Simulation summary

With ωB97X-D3(BJ), we obtain for the gas-phase formation of HfH2I2 and AlH2I from HfHI3 and AlH3 via ligand exchange a Hf–H internuclear separation for the new bond in the first-listed product of 1.83 angstrom, a Mayer bond index for the Hf-H bond formed in the first product of 0.98, a charge on Hf in the first product from Hirshfeld population analysis of 0.55 e, a d(Al–I) of the new bond in the second product of 2.45 angstrom, an Al–I Mayer bond order in the second product (new bond) of 1.20 and a Hirshfeld charge on Al in the second product of 0.46 e.